Calculations on a (100)-oriented slab of AgCuAl (≈8-Å-thick layer) with r²SCAN yield a WF of 4.15 eV.
With PW91, we obtain for a (010)-oriented slab of titanium monosilicide (TiSi) (ca. 8 Å thick, outermost titanium exchanged for tantalum) a WF of 3.96 eV.
With r²SCAN+rVV10+SOC, we obtain for the (100) surface of HfPtGe2 (space group Pmn21) (7.6 Å film) a WF of 4.48 eV.
With GGA-PBEsol, we obtain for the (11-20) surface of RuIr (space group R-3m, #166) (d_slab = 9.5 Å) a WF of 4.89 eV.
With GGA-PBE, we obtain for the (111) surface of L12 Fe3Ga (space group Pm-3m) (4.2 Å film) a WF of 4.61 eV.
With GGA-PBEsol, we obtain for a (11-20)-oriented slab of vanadium(III) nitride (VN) (≈8-Å-thick layer) (remark: doubtful) a WF of 4.15 eV.
Calculations on the (100) surface of ZrCuSiAs (space group P4/nmm) (7.3 Å film) with GGA-PBE yield a WF of 4.52 eV.
With LDA, we obtain for the (101) surface of Zr2Si (space group I4/mcm) (4.1 Å film) a WF of 3.25 eV.
With GGA-PBEsol, we obtain for the (110) surface of Si3C (space group Imm2, #44) (d_slab = 12.9 Å) a WF of 4.55 eV.
Calculations on a (0001)-oriented slab of AgMg3 (ca. 12 Å thick, outermost silver exchanged for zinc) with GGA-PBEsol yield a WF of 3.93 eV.
Calculations on the (11-20) surface of NbP (space group P-6m2) (8.2 Å film) with MS2 yield a WF of 4.03 eV.
Calculations on a (110) film of PtCdPb (about 9 Å thick, with Li for the outermost Cd) with GGA-PBE yield a WF of 4.06 eV.
Calculations on the (001) surface of pyrite-type rhodium diselenide (d_slab = 12.2 Å) with GGA-PBE yield a WF of 4.73 eV.
Calculations on the (100) surface of Co2NiAl (space group I4/mmm) (7.0 Å film) with LDA yield a WF of 4.92 eV.
Calculations on the (100) surface of IrCoSi2 (space group P2_1, #4) (d_slab = 9.2 Å) with RPBE yield a WF of 4.68 eV.
Calculations on the (0001) surface of Mo3Sn (space group P6_3/mmc, #194) (d_slab = 7.0 Å) with PW91 yield a WF of 4.71 eV.